- the reaction SiH3Cl* → SiH3* + Cl* on Si-terminated MnP-type RhSi(011) (axes b < a < c) precovered with 10.1 F per nm², 1.58 nm² cell: rev-vdW-DF2 (remark: the layer has a lower arrangement that the search missed; the barrier may be too high, as the path starts above the reactants' lowest state; the surface itself rearranges; counts from the reactant's rearranged layer; the top may be too high, as its layer is in a higher form than the reactant's; may include a further rebuilding of the surface; a lower path, on which other bonds change too, may exist; DFT didn't follow the whole path) Si-Cl distance in the transition state (breaking bond) 2.54 Å, magnitude of the transition state's imaginary frequency (rigid slab) 273 cm-1, net Bader charge on the adsorbate in the transition state -0.02 e, zero-point correction to the forward barrier -0.05 eV
- the reaction SiClF3* → SiF3* + Cl* on Si-terminated tetragonal WSi2(112) precovered with 9.6 F per nm², 1.24 nm² cell: rev-vdW-DF2 (remark: the barrier may be too high, as the path starts above the reactants' lowest state; the surface itself rearranges; the layer rearranges into a higher form than its reference, and a lower one may exist; may include a further rebuilding of the surface) Si-Cl distance in the transition state (breaking bond) 2.25 Å, magnitude of the transition state's imaginary frequency (rigid slab) 94 cm-1, net Bader charge on the adsorbate in the transition state -0.26 e, zero-point correction to the forward barrier -0.03 eV
- SiH₂Cl₂* → SiH₂Cl* + Cl* on Co/Si-terminated CoSi(100) with 1.9 (Cp) per nm² already adsorbed, slab cell with a surface area of 1.56 nm²: rev-vdW-DF2 (remark: the barrier may be too high, as the path starts above the reactants' lowest state) Si-Cl distance in the transition state (breaking bond) 2.82 Å, magnitude of the transition state's imaginary frequency (rigid slab) 36 cm-1, net Bader charge on the adsorbate in the transition state -0.54 e, zero-point correction to the forward barrier -0.01 eV
- the reaction SiCl4* → SiCl3* + Cl* on Si-terminated TaSi2(10-12) precovered with 6.5 I per nm², 1.53 nm² cell: rev-vdW-DF2 (remark: the barrier may be too high, as the path starts above the reactants' lowest state; the surface itself rearranges; the layer rearranges into a higher form than its reference, and a lower one may exist; the search may have missed a lower arrangement of the layer; DFT didn't follow the whole path) Si-Cl distance in the transition state (breaking bond) 2.13 Å, magnitude of the transition state's imaginary frequency (rigid slab) 108 cm-1, net Bader charge on the adsorbate in the transition state -0.29 e, zero-point correction to the forward barrier -0.02 eV